Calculated properties

* hexagonal AlB2P3 [P63mc, No. 186]: rev-vdW-DF2 calculated largest energy gap near the Fermi level 0.220 eV, calculated electronic gap between occupied and empty levels 0.220 eV